r2SCAN+rVV10 run on TiSn3S2Se4Te2 (#156) finished: DOS within ~0.4 eV of EF = 0.374 states/eV per atom
DFT-r2SCAN run on MgInVCl6 (#149) finished: net magnetization = 0.2 μ_B/atom
DFT (LDA) run on TlCaSbBr6 (#149) (remark: doubtful: it includes the strain energy of another functional's geometry) finished: E_form = -1.4 eV/atom
PET-OMat-S (machine-learned potential) run on Co2NiPd (#129) finished: bulk elastic modulus = 178 GPa
MS2 run on TiCr2NbO8 (#21), under 6 GPa pressure finished: net magnetization = 0.4 μ_B/atom
DFT-r2SCAN run on MgAg2SnSe4 (I-42m), +0.75% biaxial strain in the (110) plane finished: V/N = 28 A^3/atom
HISS run on Sc2Pd9Ga (#123) finished: DOS within ~0.4 eV of EF = 0.376 states/eV per atom
rVV10 run on C3H9IPb (#11) finished: calculated density = 3.469 g/cc, average nearest-neighbor distance = 1.324 Å, unit-cell parameter a = 6.439 Å, b lattice parameter = 8.159 Å, unit-cell edge length c = 6.912 Å, interaxial angle β in the conventional cell = 91.41 degrees